Simulation summary

With PBEsol, we obtain for orthorhombic Ni2PtCo3Fe2 (space group Pmmm, No. 47) (ε_biax = -1% in the (001) plane) a volume of 11.2 Å3/atom. Calculations on monoclinic Ga2In4P3As3 (space group Cm, No. 8) with r2SCAN yield a volume of 25.1 Å3/atom.